First-principles data

r²SCAN+rVV10 run on trigonal K4MnSCl4 [P3m1, trigonal] finished: theoretical density = 2.30 g/cc, E_hull (compound itself excluded from the hull) = 47 meV/atom, energy of cohesion = 3.55 eV/atom
r2SCAN meta-GGA run on tetragonal MgSe [P4_2/mnm, tetragonal] finished: theoretical density = 3.13 g/cc, E_hull (compound itself excluded from the hull) = 30 meV/atom, energy of cohesion = 3.56 eV/atom [experiment: MgSe (phase not stated): cohesive energy = 662 kJ/mol (heats of formation); MgSe (rock salt, Fm-3m): density = 4.2 g/cm³]
r2SCAN meta-GGA run on NaMnSi2O6 [C2/c] finished: theoretical density = 3.60 g/cc, E_hull (compound itself excluded from the hull) = -14 meV/atom, energy of cohesion = 5.74 eV/atom [experiment: density = 3.61 g/cm³ (namansilite (pyroxene))]
r²SCAN+rVV10 run on rhombohedral Ni4S3Br2 [R-3m, rhombohedral] finished: theoretical density = 5.40 g/cc, E_hull (compound itself excluded from the hull) = 24 meV/atom, energy of cohesion = 4.08 eV/atom
r2SCAN meta-GGA run on tetragonal Sc2MgSi2 [P4/mbm, tetragonal] finished: theoretical density = 3.04 g/cc, E_hull (compound itself excluded from the hull) = -11 meV/atom, energy of cohesion = 4.53 eV/atom, DOS at the Fermi level = 0.31 per eV per atom
r2SCAN meta-GGA run on Ti2MoZn [Fm-3m] finished: theoretical density = 6.89 g/cc, E_hull (compound itself excluded from the hull) = 37 meV/atom, energy of cohesion = 4.29 eV/atom, DOS at the Fermi level = 1.01 per eV per atom
r2SCAN meta-GGA run on orthorhombic BaAg2ZrSe4 [I222, orthorhombic] finished: theoretical density = 5.53 g/cc, E_hull (compound itself excluded from the hull) = 62 meV/atom, energy of cohesion = 4.15 eV/atom
r2SCAN meta-GGA run on L21 Cu2TiAl finished: theoretical density = 6.28 g/cc, E_hull (compound itself excluded from the hull) = -19 meV/atom, energy of cohesion = 4.35 eV/atom, DOS at the Fermi level = 0.41 per eV per atom
r2SCAN meta-GGA run on hexagonal Cr2Be3B [P6_3/mmc, hexagonal], no spin finished: theoretical density = 4.85 g/cc, energy of cohesion = 4.31 eV/atom, DOS at the Fermi level = 0.34 per eV per atom
r²SCAN+rVV10 run on orthorhombic NaHg2O2I [Cccm, orthorhombic] finished: theoretical density = 7.60 g/cc, E_hull (compound itself excluded from the hull) = -32 meV/atom, energy of cohesion = 2.46 eV/atom
r²SCAN+U run on rhombohedral VSiO3 [R-3, rhombohedral] finished: theoretical density = 4.61 g/cc, E_hull (compound itself excluded from the hull) = 110 meV/atom
r²SCAN+rVV10 run on HSi2O3Cl [P3] finished: theoretical density = 1.87 g/cc, E_hull (compound itself excluded from the hull) = 37 meV/atom, energy of cohesion = 5.29 eV/atom
r2SCAN meta-GGA run on orthorhombic RbPoF5 [Ima2, orthorhombic] finished: theoretical density = 5.38 g/cc, E_hull (compound itself excluded from the hull) = 15 meV/atom, energy of cohesion = 3.65 eV/atom
r²SCAN+rVV10 run on orthorhombic BeCN2 [Cmc2_1, orthorhombic] finished: theoretical density = 1.88 g/cc, E_hull (compound itself excluded from the hull) = 150 meV/atom, energy of cohesion = 5.79 eV/atom
r2SCAN meta-GGA run on monoclinic NaGe2N3 [Cm, monoclinic] finished: theoretical density = 4.77 g/cc, E_hull (compound itself excluded from the hull) = 39 meV/atom, energy of cohesion = 4.17 eV/atom
r2SCAN meta-GGA run on tetragonal LiCN [I4mm, tetragonal] finished: theoretical density = 1.39 g/cc, energy of cohesion = 4.93 eV/atom [experiment: LiCN (Pnma): density = 1.075 g/cm³ (298 K)]